Computed values

Within r2SCAN+rVV10, the reaction O-V(C5H5)* + H2O → O-V(OH)* + CpH (co-reactant's ligand exchange; following O-H* + VCp2 → O-V(C5H5)* + CpH; the grafted V is bonded to one O and one OH of the surface) on OH-terminated α-cristobalite SiO2(101), 4.9 single SiOH/nm² (surface supercell of 1.63 nm²) is found to have a V–O distance for the bond formed in the reaction, in the product of 1.89 Å and a H–O distance for the bond formed in the reaction, in the product of 0.97 Å.
Within RPBE//r2SCAN+rVV10, the reaction H(g) → H(surface) on initially bare Rh(100), after adsorbing 0.9 H per nm² (1.15 nm² cell) (remark: r2SCAN+rVV10 missed its lab check) is found to have a mean energy of reaction for building up this coverage from zero of -2.63 eV.
An In atom (bonded to 6 O; 2.43 Å from the defect) at an O vacancy holding two H (charge +2; as one H on metal and a hydroxyl; the missing O was bonded to 3 In; nearest metals In at 2.0 Å, In at 2.3 Å, In at 2.7 Å, Zn at 2.8 Å and In at 3.5 Å) in a-In-Zn-O (cation ratio In:Zn = 5:1) was studied in r2SCAN meta-GGA (remark: not checked against measurements; a learned potential made the glass; without the cell's charged background, about 0.2 eV higher per unit of positive charge; with the core hole its sign may differ), where its In 1s binding energy shift without final-state effects, relative to the In average in the defect-free film equals -0.19 eV and its ΔEB(In 1s, initial state) with respect to the same site in the defect-free cell equals 0.06 eV.
Within PBEsol on HSE06 geometries, a Nb–N defect pair (Nb_Zr–N_O) in monoclinic zirconia (P2_1/c, no. 14) (charge -1, spin 1/2, on the O site with 4 Zr at a mean 2.21 Å, about C1 symmetry, nucleus: N with 1 Nb at 2.04 Å and 3 Zr at 2.14 to 2.21 Å, part of the defect, 2.04 Å from the atom with the most spin) is found to have a ¹⁴N isotropic hyperfine coupling constant of -2.25 MHz, a ¹⁴N anisotropic hyperfine constant b (A∥ = a + 2b) of 0.50 MHz, a quadrupolar coupling constant CQ for nitrogen-14 of -0.75 MHz and an atomic spin population (Voronoi partitioning) of 0.010 electrons.
a free-standing (011) slab of monoclinic (P21/c) Hf0.5Zr0.5O2 with 8 cation layers (alternating planes of hafnium and zirconium, uptake of 3 HCl per 38 Å² cell on each face) was studied in r2SCAN+rVV10 (remark: not checked against measurements; some molecules are loosely bound and turn easily; sensitive to the arrangement of H), where its average bond length d_avg in cation layer 1 counted from the side where the vacuum level is higher equals 2.183 Å, its average bond length d_avg in cation layer 2 counted from the side where the vacuum level is higher equals 2.126 Å, its average bond length d_avg in cation layer 3 counted from the side where the vacuum level is higher equals 2.131 Å, its average bond length d_avg in cation layer 4 counted from the side where the vacuum level is higher equals 2.130 Å, its average bond length d_avg in cation layer 5 counted from the side where the vacuum level is higher equals 2.130 Å and its average bond length d_avg in cation layer 6 counted from the side where the vacuum level is higher equals 2.132 Å.
(0001)-oriented wurtzite ZnO between short-circuited nitrogen-terminated VN(111) electrodes (8 cation planes thick, rock-salt VN strained to fit the film, abrupt single-domain model, at the interface that the polarization points toward) was studied in r2SCAN+rVV10 (remark: not checked against measurements; an electrode reconstructed), where its interfacial Zn–N contact density (Zn in the film, N in the electrode) equals 11.1 per nm², its minimum distance between Zn in the film and N in the electrode equals 2.07 Å, its average Zn(film)–N(electrode) contact distance equals 2.13 Å, its interfacial Zn–V contact density (Zn in the film, V in the electrode) equals 11.1 per nm², its minimum distance between Zn in the film and V in the electrode equals 2.86 Å and its average Zn(film)–V(electrode) contact distance equals 3.08 Å.
Within PBEsol on HSE06 geometries, Si-site Ag in 4H-silicon carbide (4H polytype, charge -2, spin 1/2, on the hexagonal site of Si, about C1 symmetry, nucleus: C with 4 Si at 1.87 to 1.90 Å, 6.35 Å from the atom with the most spin) is found to have an isotropic HFCC for ¹³C of 10.4 MHz, an axial component b of the carbon-13 hyperfine tensor (A∥ = a + 2b) of 5.79 MHz and an atomic spin population (Voronoi partitioning) of 0.050 electrons.
a H adatom on Au(111) was studied in r2SCAN+rVV10, where its nearest-neighbor Au distance at the lowest-energy site equals 1.89 Å, its height h at the preferred adsorption site, above the top atom of the clean surface equals 0.82 Å, its QTAIM (Bader) charge at the minimum-energy site equals -0.07 e, its abs(μ_spin) on the adatom (Hirshfeld, lowest site) equals 0.00 μ_B and its E_hcp − E_fcc equals 0.023 eV.
Within r2SCAN meta-GGA, an O atom (bonded to 2 Ga and 2 Zn at 1.88 to 2.14 Å) in amorphous Ga-Zn oxide (Ga:Zn = 2:1) (defect-free, quenched sample 6) (remark: such values missed their lab check; a learned potential made the glass) is found to have a ¹⁷O C_Q of -4.02 MHz and an EFG tensor asymmetry of 0.62.
An O atom (neighbours Ga at 1.89 Å (which has 3 O), Zn at 1.93 Å (4 O), In at 2.11 Å (5 O); 3.18 Å from the defect) at an O vacancy (charge 0; the missing O was bonded to 2 In, 1 Ga and 1 Zn; nearest metals Zn at 1.7 Å, Ga at 1.7 Å, In at 2.6 Å, In at 3.0 Å and In at 3.7 Å) in amorphous 3:2:1 indium-gallium-zinc oxide (smeared by 1 eV, energy axis anchored to the peak position measured for ZnO) was studied in LAK with a full core hole on r2SCAN geometries (remark: such values missed their lab check; a learned potential made the glass), where its O K-edge absorption threshold (taken at a cross-section of 0.25 Mb) equals 530.95 eV, its O K-edge XAS centroid (528–548 eV) equals 538.54 eV, its photon energy of the 1st of 5 absorption maxima at the oxygen K edge equals 532.9 eV, its O K-edge XAS peak position (peak 2 of 5) equals 535.3 eV, its O K-edge XAS peak energy E_peak (3rd of 5) equals 537.5 eV and its energy position of peak 4 of 5 in the O K-edge X-ray absorption near-edge structure equals 539.1 eV.
Within r2SCAN meta-GGA, an As vacancy in cubic aluminum arsenide (total magnetic moment 1 μB for q = 0 and 0 μB for q = -1) (remark: one charge is never the lowest (negative U)) is found to have a ΔQ (0/-1) of 3.82 amu^½ Å and a largest single-atom relaxation between charge states 0 and -1 of 0.25 Å.
Within harmonic transition-state theory on r2SCAN+rVV10//rev-vdW-DF2, HCOOH(ads) → CHOH(ads) + O(ads) on acetylacetonate-covered Ru(10-15) (1.8 ligands/nm²) (1.69 nm² cell, acac: acetylacetonate) (remark: the same calculation in rev-vdW-DF2 missed its lab check on clean surfaces' barriers; the barrier may be far too high, as the path may not begin at the reactant's lowest pose; the barrier may be too low, as DFT didn't follow the whole path) is found to have a log10 kf(200 °C) in s⁻¹ of 3.8, a log10 kf(300 °C) in s⁻¹ of 5.4, a log10 kf(400 °C) in s⁻¹ of 6.5 and a log10 of the reverse rate coefficient in s⁻¹ per surface site at 300 °C, for unit coverages of the reacting species of -1.7.
Within HSE06 hybrid DFT, a vacancy–Ti defect pair (V_In–Ti_In) in c-indium oxide (on In bonded to 6 O at 2.18 Å on average and In bonded to 6 O at 2.19 Å on average, magnetization 2 μB per cell at charge +2 and 1 μB per cell at charge +1) (remark: the same atoms are lower as another defect; the host also self-traps holes; from an extrapolated curve; such barriers missed their lab check, and real ones can be far lower) is found to have a classical hole capture barrier at charge +1 from the configuration coordinate diagram of 0.04 eV and a Marcus barrier for hole capture in charge state +1 of 0.05 eV.
diffusion of the Ru self-interstitial along the coincidence interface of RuAl(110) with N-terminated TiN(111) (matched at 13:21 surface cells, rotated by 11.3°, TiN strained by 1.7% and -1.2%) was studied in DFT (PBEsol) (remark: the same calculation in r2SCAN missed its lab check; an idealized interface; metastable, as the host can rebuild around the defect), where its Em along [001] equals 1.34 eV, its Em along [1-10] equals 1.34 eV, its lowest-direction migration energy relative to bulk equals 1.27 eV and its migration barrier in the easiest direction minus the bulk's, plus the segregation energy equals -0.59 eV.
Within r2SCAN meta-GGA, an O atom (bonded to 4 In; 3.25 Å from the defect) at two interstitial H from a split H2 (charge 0; as one H on metal and a hydroxyl; the metals nearest to either H are In at 1.9 Å, In at 2.4 Å, Ga at 2.4 Å, In at 2.5 Å and In at 2.9 Å) in amorphous In-Ga oxide (In:Ga = 3:1) (remark: not checked against measurements; a learned potential made the glass; with the core hole its sign may differ) is found to have an O 1s binding energy shift without final-state effects, relative to the O average in the defect-free film of 0.72 eV and a ΔEB(O 1s, initial state) with respect to the same site in the defect-free cell of 0.17 eV.
A H–C defect pair (H_i–C_B) in h-boron nitride (at the measured lattice, charge 0, atom: C with 1 H at 1.09 Å and 3 N at 1.48 Å, part of the defect) was studied in r2SCAN meta-GGA, where its ground-state q_Bader(C) equals 1.04 e.